Calculated properties

We ran r²SCAN on polar orthorhombic (Pca21) Hf0.5Zr0.5O2 with Mg on 3.12% of the cation sites and Ta on 6.25% of the cation sites (stress-free, one quasi-random Zr15Hf14Ta2MgO64 cell, single domain, axis 1 the long one and 3 along the polarization as counted from fluorite) (remark: not checked against measurements) and found that its piezoelectric constant e$_{33}$ is -1.41 C m⁻², its piezoelectric constant e$_{31}$ is -2.10 C m⁻², its piezoelectric constant e$_{32}$ is -1.69 C m⁻², its piezoelectric constant e$_{15}$ is -0.33 C m⁻² and its piezoelectric constant e$_{24}$ is 0.69 C m⁻².

When a C atom (in C2H5Zn; bonded to 3 H and C) of reacted ZnEt2 (split into C2H5Zn (on Ga and O) and C2H5 (on Ga)) on bare β-Ga2O3(010) (coverage 0.73 per nm²) is calculated with r²SCAN ΔSCF on r²SCAN+rVV10 geometries (remark: not checked against measurements; the surface is metastable, as it has a lower form; other products may be lower), the C 1s core-level shift (CLS) relative to C bonded to 3 H and C in gas-phase ZnEt2 is 0.22 eV, the initial-state part of the C 1s shift (relative to C bonded to 3 H and C in gaseous ZnEt2) is 1.39 eV and the screening part of the C 1s XPS binding-energy shift relative to C bonded to 3 H and one C in gas-phase DEZ is -1.17 eV.

When V_Ga near the interface of Si$_{3}$N$_{4}$ on polar Al$_{0.25}$Ga$_{0.75}$N surfaces (3.9 Å into Al$_{0.25}$Ga$_{0.75}$N from interface 2, N-polarity (000$\bar{1}$) face of Al$_{0.25}$Ga$_{0.75}$N touching Si$_{3}$N$_{4}$, 4 bonds to N) is calculated with TASK (remark: one site in one model; a nearby site is lower; a lower state of another sort isn't counted; the defect moves or rebonds away from this site; not converged with the cell's size; the same calculation in HSE06 missed its lab check), the Hubbard U of the defect level, U_eff, with q = -2 as the middle charge state is 0.77 eV.

We ran transition-state theory on PBEsol with r²SCAN+rVV10's prefactor on a single V adatom on graphene (remark: the same calculation in r2SCAN+rVV10 missed its lab check on barriers; a closer site of lower spin may have been missed) and found that its Γ$_{hop}$ per path in the easiest direction at 25 °C is 1e+06 s⁻¹, its Γ$_{hop}$ per path in the easiest direction at 100 °C is 1.8e+07 s⁻¹, its Γ$_{hop}$ per path in the easiest direction at 250 °C is 4.8e+08 s⁻¹ and its Γ$_{hop}$ per path in the easiest direction at 400 °C is 2.9e+09 s⁻¹.

We ran harmonic transition-state theory on optB88-vdW//rev-vdW-DF2 on the reaction Ru(EtCp)(dmpd)* → Ru(cyclo[C(CHCH3)CHCHCHCH])(dmpd)* + H* on Ru(0001) precovered with 7.5 CO per nm² (1.59 nm² cell, dmpd: 2,4-dimethylpentadienyl) (remark: the same calculation in rev-vdW-DF2 missed its lab check on clean surfaces' barriers; may be too fast, as any rise to the separated fragments isn't counted) and found that its 200 °C forward rate constant, log10(k/s⁻¹) is 9.3, its 300 °C forward rate constant, log10(k/s⁻¹) is 10.0 and its 400 °C forward rate constant, log10(k/s⁻¹) is 10.6.

We ran HSE on an O atom (bonded to 1 Si at 1.65 Å and 2 Hf at 2.09 to 2.58 Å; 3.5 Å from the defect's centre; 0.9 Å into the amorphous SiO2 from the interface) at interstitial H (charge +1; 2.0 Å into the amorphous SiO2 from the interface) in a stack of bilayer of a-Hf$_{0.5}$Zr$_{0.5}$O$_{2}$ on top of a-SiO$_{2}$ (remark: one small model of the interface) and found that its ground-state IAO charge of O is -0.90 e.

We ran r²SCAN on an O atom (bonded to 4 Zn; 3.26 Å from the defect) at interstitial H (charge -1; as H on metal; nearest metals Zn at 1.6 Å, Zn at 1.7 Å, Zn at 2.5 Å, Zn at 3.0 Å and Ga at 3.0 Å) in a-GaZnO (Ga:Zn = 1:5) (remark: not checked against measurements; a learned potential made the glass; usually not the lowest form at this charge; includes a lasting rearrangement of the glass; without the cell's charged background, about 0.2 eV higher per unit of positive charge; with the core hole its sign may differ) and found that its initial-state O 1s core-level binding energy shift relative to the O average in the defect-free film is -0.09 eV and its initial-state O 1s core-level binding energy shift relative to the same atom in the defect-free structure is -0.06 eV.

We ran rev-vdW-DF2//r²SCAN+rVV10 on the reaction GeH3C4H9(g) → GeH2C4H9* + H* (dissociative adsorption; GeH2C4H9 goes to the Si adatom and H to the Si rest atom) at an adatom and the nearest rest atom (bare Si and bare Si) on clean Si(111) 2×2 surface with Si adatoms (1.54 nm² surface cell) (remark: not checked against measurements) and found that its adsorption energy prior to reaction, negative for binding is -0.54 eV and its reaction energy from separated reactants to product is -2.01 eV.